- reconstructed F-terminated amorphous HfO2, recoil ejection of F from the surface, F atom 1.66 Å below the topmost atom, with 2 F-Hf bonds to the surface, recoil along the outward surface normal, 1.19 nm² cell, 0 K: RPBE on r2SCAN geometries (remark: not checked against measurements; a learned potential made the glass) unrelaxed removal energy of neutral F (all atoms fixed) 7.03 eV